Computed values

Rh7La3Ge2 (R-3m) was studied in r2SCAN, where its PDOS(EF) of lanthanum 5d orbitals per eV per atom of La equals 0.61, its PDOS(EF) of lanthanum 4f orbitals per eV per atom of La equals 0.076, its PDOS(EF) of rhodium 4d orbitals per eV per atom of Rh equals 0.82, its PDOS(EF) of germanium 4s orbitals per eV per atom of Ge equals 0.043 and its PDOS(EF) of germanium 4p orbitals per eV per atom of Ge equals 0.51. Within r2SCAN, Ga2Zn9Sr3 (Immm) is found to have a PDOS(EF) of strontium 4d orbitals per eV per atom of Sr of 0.72, a PDOS(EF) of zinc 3d orbitals per eV per atom of Zn of 0.008, a PDOS(EF) of gallium 4s orbitals per eV per atom of Ga of 0.041 and a PDOS(EF) of gallium 4p orbitals per eV per atom of Ga of 0.46. Within r2SCAN, Ni2Fe3 (Pmna) is found to have a PDOS(EF) of iron 3d orbitals per eV per atom of Fe of 0.51 and a PDOS(EF) of nickel 3d orbitals per eV per atom of Ni of 0.53. Within r2SCAN, PdPt6Zn (P4/mmm) is found to have a PDOS(EF) of palladium 4d orbitals per eV per atom of Pd of 0.87, a PDOS(EF) of platinum 5d orbitals per eV per atom of Pt of 1.03 and a PDOS(EF) of zinc 3d orbitals per eV per atom of Zn of 0.012. Within r²SCAN+rVV10, Sr2BaSbN (P4/mmm) is found to have a PDOS(EF) of barium 5d orbitals per eV per atom of Ba of 0.015, a PDOS(EF) of strontium 4d orbitals per eV per atom of Sr of 0.007, a PDOS(EF) of antimony 5s orbitals per eV per atom of Sb of 0.00, a PDOS(EF) of antimony 5p orbitals per eV per atom of Sb of 0.001 and a PDOS(EF) of nitrogen 2p orbitals per eV per atom of N of 0.074. RuNiSc4 (P4/mmm) was studied in r2SCAN, where its PDOS(EF) of scandium 3d orbitals per eV per atom of Sc equals 0.42, its PDOS(EF) of nickel 3d orbitals per eV per atom of Ni equals 0.46 and its PDOS(EF) of ruthenium 4d orbitals per eV per atom of Ru equals 0.097. CdCu4Er (F-43m) was studied in r2SCAN, where its PDOS(EF) of erbium 5d orbitals per eV per atom of Er equals 0.69, its PDOS(EF) of copper 3d orbitals per eV per atom of Cu equals 0.11 and its PDOS(EF) of cadmium 4d orbitals per eV per atom of Cd equals 0.007. Hf3AuGa3 (C2/m) was studied in r2SCAN, where its PDOS(EF) of hafnium 5d orbitals per eV per atom of Hf equals 1.09, its PDOS(EF) of gold 5d orbitals per eV per atom of Au equals 0.17, its PDOS(EF) of gallium 4s orbitals per eV per atom of Ga equals 0.011 and its PDOS(EF) of gallium 4p orbitals per eV per atom of Ga equals 0.18.